Relaxed structures from a DFT study of Sn on Si's site at the Si core of the Lomer edge dislocation in SiC (F-43m)

They can include metastable forms and reference structures, such as a clean host or a free molecule. Learned potentials proposed many of the starting structures, and made any amorphous part.

The defect in the dipole's cell (C280Si279Sn, charge -2), relaxed in r2SCAN:
560
Lattice="15.3561 -15.482 -1.5404 15.3562 15.482 1.5401 0 0 12.3218" pbc="T T T"
Si 15.311 -13.821 0
C 13.915 -12.652 0.001
C 16.965 -12.725 0.001
Si 15.749 -9.394 0.002
Si 18.825 -9.432 0.007
Si 12.739 -9.319 0
Si 9.729 -9.208 0
C 20.435 -8.354 0.001
C 14.276 -8.263 0.001
C 17.311 -8.298 0.005
C 8.187 -8.196 0.001
C 11.271 -8.209 0
Si 6.649 -5.163 0.001
Si 9.73 -5.162 -0.001
Si 12.738 -5.067 0
Si 15.737 -4.986 0.001
Si 18.826 -4.951 0.002
Si 21.966 -4.886 0.001
Si 25.116 -4.884 0.001
C 8.189 -4.18 0
C 5.175 -4.064 0.002
C 11.197 -4.056 -0.001
C 14.167 -3.905 0.001
C 17.219 -3.861 0.001
C 20.342 -3.793 0.001
C 26.744 -3.79 0
C 23.542 -3.694 0.001
Si 7.027 -1.081 0.034
Si 9.335 -1.03 -0.001
Si 4.156 -0.695 0.019
Si 12.206 -0.673 0
Si 1.118 -0.585 0
Si 15.257 -0.583 0
Si 18.358 -0.521 0.001
Si 28.727 -0.518 0.001
Si 21.549 -0.373 0.001
Si 25.531 -0.37 0.001
C 5.845 0.277 0.137
C 15.065 -14.906 1.541
Si 14.075 -11.564 1.541
Si 17.125 -11.63 1.542
C 18.759 -10.559 1.543
C 15.664 -10.489 1.542
C 12.678 -10.375 1.54
Si 8.189 -7.184 1.54
Si 11.276 -7.187 1.54
Si 14.29 -7.192 1.541
Si 17.326 -7.186 1.543
Si 20.438 -7.2 1.542
Si 23.543 -7.203 1.541
C 6.641 -6.178 1.541
C 9.737 -6.178 1.54
C 12.778 -6.117 1.54
C 15.788 -6.08 1.542
C 18.87 -6.076 1.542
C 21.989 -6.037 1.542
Si 8.197 -3.189 1.549
Si 5.243 -3.031 1.548
Si 11.129 -3.012 1.54
Si 14.046 -2.817 1.541
Si 17.101 -2.755 1.542
Si 20.256 -2.665 1.542
Si 26.826 -2.666 1.54
Si 23.537 -2.536 1.541
C 9.603 -2.048 1.54
C 12.45 -1.757 1.54
C 15.472 -1.671 1.54
C 18.567 -1.614 1.541
C 28.523 -1.612 1.541
C 21.776 -1.482 1.541
C 25.312 -1.48 1.541
Si 10.15 1.439 1.54
Si 3.041 1.594 1.541
Si 13.332 1.599 1.539
Si 16.417 1.661 1.54
Si 19.434 1.756 1.541
Si 27.648 1.757 1.541
Si 22.251 2.082 1.541
Si 24.831 2.083 1.541
C 8.207 2.414 1.536
C 4.771 2.653 1.543
C 11.603 2.659 1.538
C 14.766 2.76 1.539
C 17.815 2.83 1.54
C 20.7 3.047 1.541
C 26.385 3.047 1.54
C 23.542 3.32 1.541
Si 6.627 5.942 1.54
Si 9.765 5.959 1.547
Si 12.904 6.042 1.541
Si 15.98 6.084 1.54
Si 18.991 6.16 1.541
Si 22.001 6.273 1.541
C 8.191 7.112 1.541
C 11.305 7.139 1.544
C 14.418 7.181 1.54
C 17.453 7.217 1.541
C 20.46 7.273 1.541
Si 18.991 10.407 1.541
Si 12.905 10.533 1.541
Si 15.993 10.491 1.541
C 14.513 11.622 1.541
C 17.562 11.572 1.541
C 6.774 -2.086 1.564
C 3.916 -1.778 1.552
Si 6.203 1.411 1.577
Si 15.314 -13.821 3.081
C 13.917 -12.652 3.081
C 16.969 -12.726 3.082
Si 15.751 -9.395 3.081
Si 18.831 -9.441 3.082
Si 12.741 -9.32 3.08
Si 9.73 -9.209 3.081
C 20.434 -8.354 3.081
C 14.278 -8.264 3.081
C 17.315 -8.303 3.082
C 8.188 -8.197 3.08
C 11.272 -8.21 3.08
Si 6.65 -5.167 3.083
Si 9.734 -5.167 3.083
Si 12.74 -5.068 3.081
Si 15.737 -4.985 3.081
Si 18.826 -4.95 3.082
Si 21.966 -4.886 3.082
Si 25.115 -4.884 3.081
C 8.195 -4.19 3.086
C 5.174 -4.072 3.086
C 11.199 -4.058 3.08
C 14.167 -3.905 3.081
C 17.22 -3.86 3.081
C 20.342 -3.792 3.082
C 26.744 -3.79 3.081
C 23.542 -3.694 3.081
Si 7.036 -1.049 3.087
Si 9.338 -1.036 3.08
Si 4.17 -0.687 3.086
Si 12.204 -0.674 3.08
Si 1.121 -0.586 3.081
Si 15.255 -0.583 3.081
Si 18.357 -0.521 3.082
Si 28.729 -0.518 3.081
Si 21.549 -0.372 3.082
Si 25.532 -0.37 3.081
C 5.889 0.364 3.107
C 10.481 0.377 3.079
C 2.795 0.511 3.083
C 13.581 0.517 3.079
C 16.667 0.577 3.08
C 19.761 0.673 3.081
C 27.326 0.675 3.081
C 22.723 1.067 3.082
C 24.362 1.068 3.081
Si 8.192 3.582 3.081
Si 4.907 3.765 3.083
Si 11.47 3.766 3.079
Si 14.606 3.851 3.079
Si 17.653 3.915 3.08
Si 20.605 4.096 3.081
Si 26.478 4.098 3.081
Si 23.542 4.285 3.081
C 6.597 4.781 3.08
C 9.781 4.787 3.08
C 12.972 4.925 3.079
C 16.065 4.994 3.079
C 19.052 5.107 3.081
C 22.012 5.268 3.081
C 25.073 5.268 3.081
Si 11.296 8.286 3.082
Si 14.402 8.291 3.081
Si 17.44 8.284 3.081
Si 20.457 8.293 3.081
C 9.742 9.447 3.081
C 12.863 9.411 3.081
C 15.941 9.399 3.081
C 18.951 9.36 3.081
Si 14.63 12.724 3.081
Si 17.681 12.651 3.086
C 16.261 13.809 3.081
C 15.065 -14.906 4.622
Si 14.075 -11.564 4.622
Si 17.125 -11.63 4.622
C 18.759 -10.559 4.621
C 15.664 -10.489 4.622
C 12.678 -10.375 4.621
Si 8.19 -7.186 4.621
Si 11.278 -7.19 4.621
Si 14.291 -7.193 4.621
Si 17.327 -7.186 4.62
Si 20.438 -7.2 4.622
Si 23.543 -7.203 4.62
C 6.641 -6.183 4.621
C 9.74 -6.184 4.621
C 12.779 -6.118 4.621
C 15.789 -6.08 4.621
C 18.87 -6.076 4.622
C 21.989 -6.037 4.621
Si 8.193 -3.181 4.621
Si 5.248 -3.026 4.622
Si 11.129 -3.014 4.62
Si 14.046 -2.818 4.621
Si 17.1 -2.755 4.622
Si 20.256 -2.665 4.622
Si 26.826 -2.666 4.621
Si 23.537 -2.536 4.622
C 6.772 -2.063 4.621
C 9.604 -2.049 4.62
C 3.924 -1.77 4.622
C 12.449 -1.757 4.62
C 15.471 -1.671 4.621
C 18.567 -1.614 4.622
C 28.525 -1.611 4.621
C 21.776 -1.482 4.622
C 25.312 -1.48 4.621
Si 6.233 1.431 4.622
Si 10.146 1.436 4.62
Si 3.048 1.596 4.622
Si 13.329 1.599 4.62
Si 16.415 1.661 4.621
Si 19.433 1.757 4.621
Si 27.649 1.758 4.621
Si 22.251 2.082 4.622
Si 24.831 2.083 4.621
C 8.189 2.41 4.62
C 4.779 2.654 4.622
C 11.598 2.658 4.619
C 14.763 2.76 4.619
C 17.814 2.831 4.62
C 20.7 3.047 4.622
C 26.386 3.048 4.621
C 23.542 3.32 4.622
Si 6.624 5.944 4.621
Si 9.754 5.946 4.62
Si 12.9 6.04 4.619
Si 15.978 6.083 4.62
Si 18.99 6.16 4.621
Si 22.001 6.272 4.621
C 8.188 7.11 4.621
C 11.299 7.133 4.62
C 14.415 7.179 4.62
C 17.451 7.216 4.62
C 20.459 7.272 4.621
Si 18.99 10.403 4.624
Si 12.905 10.534 4.621
Si 15.992 10.489 4.622
C 14.513 11.623 4.621
C 17.56 11.568 4.624
C 5.889 0.364 6.137
Si 15.311 -13.821 6.162
C 13.915 -12.652 6.162
C 16.965 -12.725 6.162
Si 15.749 -9.394 6.161
Si 18.825 -9.432 6.157
Si 12.74 -9.32 6.162
Si 9.73 -9.209 6.162
C 20.435 -8.354 6.162
C 14.276 -8.263 6.161
C 17.311 -8.298 6.158
C 8.188 -8.197 6.162
C 11.272 -8.21 6.162
Si 6.65 -5.167 6.16
Si 9.734 -5.167 6.159
Si 12.74 -5.069 6.161
Si 15.737 -4.986 6.162
Si 18.826 -4.951 6.162
Si 21.966 -4.886 6.162
Si 25.116 -4.884 6.161
C 8.195 -4.19 6.156
C 5.174 -4.072 6.158
C 11.199 -4.058 6.161
C 14.168 -3.905 6.161
C 17.22 -3.861 6.162
C 20.342 -3.793 6.162
C 26.745 -3.79 6.161
C 23.542 -3.694 6.162
Si 7.036 -1.049 6.156
Si 9.338 -1.036 6.16
Si 4.17 -0.687 6.157
Si 12.204 -0.674 6.161
Si 1.121 -0.586 6.162
Si 15.255 -0.583 6.161
Si 18.357 -0.521 6.162
Si 28.729 -0.518 6.161
Si 21.549 -0.372 6.162
Si 25.532 -0.37 6.162
C 10.481 0.377 6.16
C 2.796 0.511 6.162
C 13.581 0.517 6.159
C 16.667 0.577 6.161
C 19.761 0.673 6.161
C 27.326 0.675 6.162
C 22.723 1.067 6.162
C 24.362 1.068 6.161
Si 8.192 3.582 6.16
Si 4.907 3.765 6.162
Si 11.47 3.766 6.159
Si 14.606 3.851 6.16
Si 17.653 3.915 6.161
Si 20.606 4.096 6.162
Si 26.478 4.099 6.161
Si 23.542 4.285 6.162
C 6.597 4.781 6.162
C 9.781 4.787 6.159
C 12.972 4.925 6.159
C 16.065 4.994 6.16
C 19.052 5.107 6.162
C 22.012 5.268 6.162
C 25.073 5.268 6.161
Si 11.296 8.286 6.158
Si 14.401 8.29 6.16
Si 17.438 8.281 6.161
Si 20.456 8.291 6.162
C 9.742 9.447 6.16
C 12.863 9.411 6.159
C 15.939 9.397 6.161
C 18.949 9.356 6.162
Si 14.631 12.723 6.161
Si 17.684 12.654 6.161
C 16.264 13.809 6.162
C 15.06 -14.907 7.702
Si 14.072 -11.564 7.702
Si 17.118 -11.628 7.702
C 15.66 -10.486 7.701
C 18.747 -10.541 7.691
C 12.676 -10.375 7.702
Si 8.189 -7.184 7.702
Si 11.276 -7.187 7.702
Si 14.29 -7.193 7.702
Si 17.327 -7.187 7.702
Si 20.438 -7.2 7.702
Si 23.545 -7.203 7.701
C 6.641 -6.178 7.702
C 9.737 -6.178 7.702
C 12.778 -6.117 7.702
C 15.789 -6.081 7.702
C 18.87 -6.076 7.702
C 21.99 -6.038 7.702
Si 8.198 -3.189 7.693
Si 5.243 -3.031 7.695
Si 11.129 -3.012 7.701
Si 14.046 -2.818 7.702
Si 17.101 -2.756 7.702
Si 20.256 -2.665 7.703
Si 26.826 -2.666 7.701
Si 23.537 -2.536 7.702
C 6.774 -2.086 7.679
C 9.603 -2.048 7.701
C 3.916 -1.778 7.692
C 12.45 -1.757 7.701
C 15.472 -1.671 7.701
C 18.567 -1.614 7.702
C 28.523 -1.612 7.701
C 21.776 -1.483 7.702
C 25.312 -1.481 7.702
Si 6.203 1.411 7.666
Si 10.149 1.439 7.7
Si 3.041 1.594 7.703
Si 13.332 1.599 7.7
Si 16.417 1.661 7.701
Si 19.434 1.756 7.702
Si 27.648 1.758 7.702
Si 22.251 2.082 7.702
Si 24.831 2.083 7.702
C 8.207 2.414 7.705
C 4.771 2.654 7.701
C 11.603 2.659 7.699
C 14.766 2.76 7.7
C 17.815 2.831 7.701
C 20.7 3.047 7.702
C 26.385 3.048 7.701
C 23.542 3.321 7.702
Si 6.627 5.942 7.702
Si 9.765 5.959 7.693
Si 12.904 6.042 7.698
Si 15.98 6.083 7.7
Si 18.99 6.16 7.702
Si 22.001 6.272 7.702
C 8.191 7.111 7.7
C 11.305 7.139 7.696
C 14.417 7.181 7.7
C 17.453 7.216 7.702
C 20.46 7.273 7.702
Si 18.99 10.402 7.7
Si 12.905 10.533 7.7
Si 15.992 10.489 7.7
C 14.513 11.622 7.701
C 17.56 11.567 7.699
C 5.845 0.277 9.107
Si 15.304 -13.819 9.242
C 13.908 -12.652 9.242
C 16.947 -12.724 9.242
Si 15.749 -9.394 9.242
Si 18.827 -9.436 9.243
Si 12.739 -9.319 9.242
Si 9.729 -9.208 9.242
C 20.435 -8.355 9.242
C 14.276 -8.263 9.242
C 17.312 -8.301 9.243
C 8.187 -8.196 9.242
C 11.271 -8.208 9.242
Si 6.649 -5.163 9.242
Si 9.73 -5.162 9.242
Si 12.739 -5.068 9.242
Si 15.737 -4.986 9.242
Si 18.826 -4.951 9.243
Si 21.966 -4.886 9.242
Si 25.116 -4.884 9.242
C 8.189 -4.18 9.242
C 5.175 -4.064 9.242
C 11.197 -4.056 9.242
C 14.167 -3.905 9.242
C 17.219 -3.861 9.242
C 20.342 -3.793 9.243
C 26.745 -3.79 9.241
C 23.542 -3.695 9.242
Si 7.027 -1.081 9.21
Si 9.335 -1.03 9.241
Si 4.157 -0.695 9.225
Si 12.206 -0.673 9.241
Si 1.118 -0.585 9.243
Si 15.257 -0.583 9.241
Si 18.358 -0.521 9.242
Si 28.727 -0.518 9.242
Si 21.549 -0.373 9.242
Si 25.531 -0.37 9.242
C 10.485 0.382 9.242
C 2.787 0.51 9.243
C 13.584 0.517 9.24
C 16.669 0.576 9.241
C 19.761 0.673 9.241
C 27.324 0.674 9.242
C 22.723 1.067 9.242
C 24.361 1.068 9.242
Si 8.25 3.621 9.221
Si 4.883 3.781 9.237
Si 11.488 3.772 9.237
Si 14.613 3.852 9.24
Si 17.656 3.915 9.241
Si 20.606 4.096 9.243
Si 26.477 4.099 9.242
Si 23.542 4.285 9.242
C 6.606 4.775 9.247
C 9.807 4.812 9.229
C 12.982 4.929 9.238
C 16.069 4.995 9.24
C 19.053 5.107 9.242
C 22.012 5.268 9.242
C 25.073 5.268 9.242
Si 11.297 8.287 9.239
Si 14.403 8.291 9.24
Si 17.44 8.284 9.242
Si 20.457 8.293 9.242
C 9.743 9.447 9.241
C 12.864 9.411 9.24
C 15.941 9.399 9.241
C 18.951 9.361 9.242
Si 14.63 12.723 9.241
Si 17.681 12.651 9.237
C 16.261 13.809 9.242
C 15.06 -14.907 10.783
Si 14.072 -11.564 10.782
Si 17.118 -11.628 10.784
C 15.66 -10.486 10.784
C 18.747 -10.541 10.795
C 12.675 -10.374 10.782
Si 8.188 -7.184 10.782
Si 11.275 -7.187 10.782
Si 14.289 -7.192 10.782
Si 17.327 -7.187 10.784
Si 20.438 -7.2 10.783
Si 23.545 -7.203 10.782
C 6.641 -6.178 10.783
C 9.736 -6.178 10.782
C 12.778 -6.117 10.782
C 15.789 -6.08 10.783
C 18.87 -6.076 10.783
C 21.99 -6.038 10.783
Si 8.188 -3.174 10.782
Si 5.244 -3.021 10.783
Si 11.126 -3.01 10.781
Si 14.046 -2.818 10.782
Si 17.1 -2.756 10.783
Si 20.256 -2.665 10.783
Si 26.826 -2.666 10.782
Si 23.537 -2.536 10.783
C 6.766 -2.054 10.782
C 9.6 -2.043 10.781
C 3.922 -1.764 10.783
C 12.449 -1.757 10.781
C 15.471 -1.671 10.782
C 18.567 -1.614 10.783
C 28.523 -1.612 10.782
C 21.776 -1.483 10.783
C 25.311 -1.48 10.782
Sn 6.401 1.482 10.783
Si 10.196 1.459 10.781
Si 3.026 1.604 10.783
Si 13.345 1.602 10.78
Si 16.421 1.662 10.782
Si 19.435 1.756 10.782
Si 27.645 1.758 10.782
Si 22.251 2.082 10.783
Si 24.83 2.083 10.782
C 8.422 2.507 10.781
C 4.655 2.735 10.783
C 11.637 2.666 10.78
C 14.776 2.761 10.78
C 17.818 2.831 10.781
C 20.701 3.047 10.783
C 26.383 3.048 10.782
C 23.541 3.32 10.782
Si 6.629 5.944 10.782
Si 9.766 5.959 10.781
Si 12.906 6.043 10.78
Si 15.982 6.084 10.781
Si 18.991 6.16 10.782
Si 22.001 6.273 10.783
C 8.193 7.112 10.782
C 11.307 7.139 10.781
C 14.419 7.181 10.781
C 17.454 7.217 10.782
C 20.46 7.274 10.783
Si 18.991 10.406 10.782
Si 12.905 10.533 10.781
Si 15.994 10.491 10.782
C 14.513 11.622 10.782
C 17.562 11.572 10.782
C 10.485 0.382 12.319
C 2.787 0.51 12.323
C 13.584 0.517 12.32
C 16.669 0.576 12.321
C 19.761 0.673 12.322
C 27.324 0.674 12.323
C 22.723 1.066 12.323
C 24.361 1.068 12.322
Si 8.251 3.62 12.342
Si 4.883 3.781 12.329
Si 11.488 3.772 12.323
Si 14.613 3.852 12.321
Si 17.656 3.915 12.322
Si 20.606 4.096 12.323
Si 26.477 4.099 12.322
Si 23.541 4.285 12.323
C 6.606 4.775 12.317
C 9.807 4.812 12.332
C 12.982 4.93 12.322
C 16.07 4.995 12.321
C 19.054 5.107 12.323
C 22.012 5.268 12.323
C 25.072 5.268 12.322
Si 11.297 8.287 12.323
Si 14.403 8.291 12.322
Si 17.44 8.284 12.322
Si 20.457 8.294 12.323
C 9.743 9.447 12.322
C 12.864 9.411 12.322
C 15.941 9.4 12.322
C 18.951 9.361 12.323
Si 14.63 12.723 12.322
Si 17.684 12.658 12.322
C 16.26 13.809 12.323
